Computed values

Task: estimate the r²SCAN result for Nb<sub>4</sub>Fe<sub>6</sub>AlSi [P-3m1].
Answer: G-modulus 100 GPa and Young's modulus E 250 GPa

Task: estimate the r2SCAN+rVV10 result for KNaSr<sub>3</sub>Ir<sub>8</sub>Si<sub>8</sub> [I4mm].
Answer: G-modulus 46 GPa and Young's modulus E 115 GPa

Task: estimate the r²SCAN result for Ta<sub>2</sub>WS<sub>6</sub> [P6<sub>3</sub>/mcm].
Answer: G-modulus 27 GPa and Young's modulus E 68 GPa

Q: What does r²SCAN give for Ta<sub>6</sub>W<sub>5</sub>Sn<sub>2</sub> [P4/mmm]?
A: The G-modulus is 60 GPa and the Young's modulus E is 162 GPa.

Q: What does r²SCAN give for Ca<sub>2</sub>Hf<sub>3</sub>ZrC<sub>4</sub>O<sub>2</sub> [Pmma]?
A: The G-modulus is 141 GPa and the Young's modulus E is 336 GPa.

Task: estimate the r²SCAN result for Y<sub>4</sub>Ga<sub>3</sub>Te [Cmcm].
Answer: G-modulus 45 GPa and Young's modulus E 111 GPa

Q: What does r²SCAN give for CuMgWMoO8 [P-1]?
A: The G-modulus is 59 GPa and the Young's modulus E is 154 GPa.

Task: estimate the r²SCAN result for NbW4 [I4/m].
Answer: G-modulus 133 GPa and Young's modulus E 346 GPa